DFT results

Q: What does DFT (LDA) give for a slab model of the (110) surface of Cu8Sb (about 11 Å thick)?
A: The DOS near EF (about ±0.2 eV) is 0.291 states/eV per atom.

Q: What does DFT-PBEsol give for Y4Sc3 in I4/mmm?
A: The DOS near EF (about ±0.2 eV) is 1.672 states/eV per atom, the G_VRH is 23.45 GPa, the modulus of elasticity (Hill average) is 60.12 GPa, the C11 is 83.35 GPa, the C12 is 14.77 GPa and the C13 is 39.05 GPa.

Q: What does DFT-r2SCAN give for the (001) surface plane of WPt3Ni in C2/c (8.8 Å film)?
A: The DOS near EF (about ±0.2 eV) is 0.833 states/eV per atom.

Task: estimate the PBEsol+D3(BJ)+SOC result for the (001) surface of Sc2Pd2Ga in Immm (11.5 Å film).
Answer: DOS near EF (about ±0.2 eV) 0.685 states/eV per atom

Task: estimate the optB88-vdW result for ordered Zr0.75Ti0.25N in I4/mmm.
Answer: DOS near EF (about ±0.2 eV) 0.380 states/eV per atom

Q: What does DFT-r2SCAN give for the (100) surface plane of LaRhSiN in P4/nmm (7.9 Å film)?
A: The DOS near EF (about ±0.2 eV) is 0.326 states/eV per atom.

Task: estimate the DFT-PBEsol result for the (110) surface plane of MgLa3Al2 in P4/mmm (10.6 Å film).
Answer: DOS near EF (about ±0.2 eV) 1.000 states/eV per atom

Q: What does DFT-PBEsol give for a slab model of the (110) surface of Ti6C5 (about 9 Å thick, with Nb for the outermost Ti)?
A: The DOS near EF (about ±0.2 eV) is 0.494 states/eV per atom, the spin polarization ratio near the Fermi energy is 1.24 % and the highest spin magnetic moment among all atomic sites is 0.012 μ_B.

Task: estimate the r²SCAN+rVV10 result for the (110) surface of RhNi3Al4 in P4/mmm (8.2 Å film).
Answer: DOS near EF (about ±0.2 eV) 0.511 states/eV per atom

Q: What does DFT (LDA) give for the (11-20) surface plane of AgZnGa in P3m1 (7.3 Å film)?
A: The DOS near EF (about ±0.2 eV) is 0.395 states/eV per atom.

Task: estimate the DFT-PBEsol result for the (110) surface plane of ScRhCuAl in F-43m (8.7 Å film).
Answer: DOS near EF (about ±0.2 eV) 0.614 states/eV per atom

Q: What does DFT-PBEsol give for the (100) surface plane of Ti2IrGe2 in C2/m (8.7 Å film)?
A: The DOS near EF (about ±0.2 eV) is 0.812 states/eV per atom.

Task: estimate the vdW-DF3-opt1 result for the (10-10) surface plane of Sc2ZrO in P63/mmc (8.2 Å film).
Answer: DOS near EF (about ±0.2 eV) 1.181 states/eV per atom

Q: What does DFT (LDA) give for the (010) surface plane of CaRh2B2 in Fddd (9.2 Å film)?
A: The DOS near EF (about ±0.2 eV) is 0.401 states/eV per atom.

Q: What does DFT-PBEsol give for HfTaSi2C4 in P3m1?
A: The DOS near EF (about ±0.2 eV) is 0.373 states/eV per atom, the G_VRH is 59.70 GPa, the modulus of elasticity (Hill average) is 162.3 GPa, the C11 is 323.9 GPa, the C12 is 111.7 GPa and the C13 is 122.8 GPa.

Q: What does DFT-HSE06 give for the (100) surface of Ir4Ni in I4/m (14.9 Å film)?
A: The DOS near EF (about ±0.2 eV) is 0.897 states/eV per atom.

Q: What does WC give for the (0001) surface plane of In2Te in P-3m1 (11.0 Å film)?
A: The DOS near EF (about ±0.2 eV) is 0.394 states/eV per atom.

Task: estimate the r²SCAN+rVV10 result for a freestanding sheet of Ni5GaSe2 in I4/mmm (2 layers).
Answer: DOS near EF (about ±0.2 eV) 0.483 states/eV per atom

Q: What does DFT-PBEsol give for the (100) surface plane of PtTe5 in Cmmm (6.2 Å film)?
A: The DOS near EF (about ±0.2 eV) is 0.490 states/eV per atom.

Q: What does vdW-DF-cx give for a slab model of the (110) surface of Ru3Ir2NiAl2 (about 8 Å thick (on the ordered crystal's own axes), with Ga for the outermost Al)?
A: The DOS near EF (about ±0.2 eV) is 1.039 states/eV per atom.

Q: What does DFT-PBEsol give for the (100) surface plane of Pd3In in Pmmn (6.9 Å film)?
A: The DOS near EF (about ±0.2 eV) is 0.488 states/eV per atom.

Task: estimate the DFT-r2SCAN result for the (010) surface plane of SrRhBi in P21/m (4.5 Å film).
Answer: DOS near EF (about ±0.2 eV) 0.895 states/eV per atom

Task: estimate the DFT-HSE06 result for the (11-20) surface of La3Bi2S in P-3m1 (6.7 Å film).
Answer: DOS near EF (about ±0.2 eV) 0.328 states/eV per atom

Q: What does DFT (LDA) give for the (100) surface plane of Ba3Sr2Pd in Immm (8.7 Å film)?
A: The DOS near EF (about ±0.2 eV) is 1.005 states/eV per atom.